Simulation summary

Q: What does r²SCAN give for BaMg5Au2 in Immm?
A: The DOS at EF with SOC is 0.55 per eV per atom.

Q: What does r²SCAN give for Ga₂Ir₂CoTi₂Mg in No. 115?
A: The DOS at EF with SOC is 0.46 per eV per atom.

Task: estimate the r²SCAN result for IrRhLa₂P₂O₂ in No. 115.
Answer: DOS at EF with SOC 0.46 per eV per atom and binding energy per atom relative to free atoms (SOC included) 6.20 eV/atom

Q: What does r²SCAN give for IrMoV₂ in No. 123?
A: The DOS at EF with SOC is 1.01 per eV per atom.

Task: estimate the r²SCAN result for Sr2Pt3Al8 in P42/nmc.
Answer: DOS at EF with SOC 0.22 per eV per atom

Q: What does r²SCAN give for CuPt₂Hf in No. 123?
A: The DOS at EF with SOC is 0.23 per eV per atom and the binding energy per atom relative to free atoms (SOC included) is 5.92 eV/atom.

Task: estimate the r2SCAN+rVV10 result for Bi₄GaBa₄ in No. 137.
Answer: DOS at EF with SOC 0.39 per eV per atom

Task: estimate the r²SCAN result for Pt₂ZrSc₃ in No. 26.
Answer: DOS at EF with SOC 0.83 per eV per atom and binding energy per atom relative to free atoms (SOC included) 5.65 eV/atom

Task: estimate the r²SCAN result for Rh4PdPt3 in C2/m.
Answer: DOS at EF with SOC 1.65 per eV per atom

Task: estimate the r²SCAN result for Mg2Hf3Zn2 in Cmmm.
Answer: DOS at EF with SOC 0.62 per eV per atom and binding energy per atom relative to free atoms (SOC included) 3.54 eV/atom

Q: What does r²SCAN give for FeWTa₆ in No. 139?
A: The DOS at EF with SOC is 0.73 per eV per atom and the binding energy per atom relative to free atoms (SOC included) is 7.18 eV/atom.

Q: What does r²SCAN give for Al₁₂Pt₆Ba in No. 166?
A: The DOS at EF with SOC is 0.18 per eV per atom.

Task: estimate the r²SCAN result for RhMnHf₂ in No. 225.
Answer: DOS at EF with SOC 0.21 per eV per atom and binding energy per atom relative to free atoms (SOC included) 5.63 eV/atom

Q: What does r²SCAN give for SnPd₆Li₅ in No. 65?
A: The DOS at EF with SOC is 0.22 per eV per atom.

Q: What does r²SCAN give for Ga₃Ir₄Ca₂Ge in No. 115?
A: The DOS at EF with SOC is 0.39 per eV per atom.

Task: estimate the r²SCAN result for ordered Hf₀.₇₅Ti₀.₂₅Sb₀.₅P₀.₅ in No. 156.
Answer: DOS at EF with SOC 0.24 per eV per atom

Q: What does r²SCAN give for Zn₂AuPd in No. 123?
A: The DOS at EF with SOC is 0.32 per eV per atom.

Task: estimate the r²SCAN result for WTi₄Ge₃ in No. 140.
Answer: DOS at EF with SOC 0.46 per eV per atom

Q: What does r²SCAN give for Pt₆RuFe in No. 12?
A: The DOS at EF with SOC is 0.88 per eV per atom and the binding energy per atom relative to free atoms (SOC included) is 5.30 eV/atom.

Q: What does r²SCAN give for Au₅RhY₆ in No. 71?
A: The DOS at EF with SOC is 0.58 per eV per atom.

Q: What does r²SCAN give for Rh₂CoHf₃ in No. 123?
A: The DOS at EF with SOC is 0.61 per eV per atom and the binding energy per atom relative to free atoms (SOC included) is 6.27 eV/atom.

Task: estimate the r²SCAN result for InHgF in No. 129.
Answer: DOS at EF with SOC 0.10 per eV per atom

Task: estimate the r2SCAN+rVV10 result for CaLa5Te8 in I-4.
Answer: DOS at EF with SOC 0.56 per eV per atom

Task: estimate the r2SCAN+rVV10 result for ordered Rb₂PtAs₀.₅P₀.₅ in No. 38.
Answer: DOS at EF with SOC 0.25 per eV per atom